Simulation summary

DFT-r2SCAN predicts that SrNi2Si2N in I4/mmm (+1% uniaxial strain along [100]) has a lowest zone-center optical phonon frequency (negative if imaginary) of 138.2 cm⁻¹. DFT-PBEsol gives Au₂MoPd₂ in P-3m1, no. 164 a lowest zone-center optical phonon frequency (negative if imaginary) of 32.93 cm⁻¹. DFT-PBEsol gives ScIn2S4Br in C2/m a lowest zone-center optical phonon frequency (negative if imaginary) of -111.8 cm⁻¹. DFT-PBEsol predicts that iridium diselenide in P4₂/mnm, no. 136 has a lowest zone-center optical phonon frequency (negative if imaginary) of -97.59 cm⁻¹. PET-OMat-S (machine-learned potential) predicts that BaCa3Al8 in P3m1 has a lowest zone-center optical phonon frequency (negative if imaginary) of 95.77 cm⁻¹. CAM-B3LYP+SOC gives Cl₅InK₂ in C2, no. 5 a lowest zone-center optical phonon frequency (negative if imaginary) of 50.70 cm⁻¹. SevenNet-l3i5 (machine-learned potential) gives GeMn₂Se₄ in I-42m, no. 121 (remark: doubtful: it relaxed to a cell whose proportions differ from the given one's by over 8%) a lowest zone-center optical phonon frequency (negative if imaginary) of 53.76 cm⁻¹. DFT-PBEsol predicts that GeSiTi₆ in P-6m2, no. 187 has a lowest zone-center optical phonon frequency (negative if imaginary) of 69.24 cm⁻¹. DFT-r2SCAN predicts that Al₂CuNi in P4/mmm, no. 123 (same cell size and shape as NiPtAl₂) has a lowest zone-center optical phonon frequency (negative if imaginary) of 122.7 cm⁻¹. DFT-PBEsol predicts that As₃BiGa₄ in P-43m, no. 215 has a lowest zone-center optical phonon frequency (negative if imaginary) of 52.28 cm⁻¹, an orientation-averaged phonon thermal conductivity at 300 K of 12.38 W m⁻¹ K⁻¹ and a directionally averaged lattice thermal conductivity at 300 K without isotope scattering of 12.51 W m⁻¹ K⁻¹. DFT-PBEsol predicts that Cu2ZnGeTe4 in I-4 (+2% uniaxial strain along [100], other dimensions held) has a lowest zone-center optical phonon frequency (negative if imaginary) of 54.68 cm⁻¹. DFT-PBEsol predicts that HfSi2C3 in P3m1 has a lowest zone-center optical phonon frequency (negative if imaginary) of -27.99 cm⁻¹. PET-OMat-S (machine-learned potential) predicts that CsH₂KS₂ in Pm, no. 6 has a lowest zone-center optical phonon frequency (negative if imaginary) of 28.82 cm⁻¹. DFT-PBEsol predicts that Cs2AgScBr6 in Fm-3m has a lowest zone-center optical phonon frequency (negative if imaginary) of 16.63 cm⁻¹. SevenNet-0 (machine-learned potential) gives Cs₂HgSe in Fm-3m, no. 225 a lowest zone-center optical phonon frequency (negative if imaginary) of 33.84 cm⁻¹. DFT-PBEsol predicts that In2GaAlP4 in P3m1 (at 8 GPa) has a lowest zone-center optical phonon frequency (negative if imaginary) of 32.12 cm⁻¹.